Calculated properties

zinc-blende InAs in F-43m, Au on In's site, neutral, 2 unpaired electrons by PBEsol (remark: from a small supercell, whose images affect the defect strongly; the host's gap nearly or wholly closes in this functional) -> longitudinal force constant Φ_L(Au–As) for the 4 As atoms nearest to Au 4.3 eV/Å²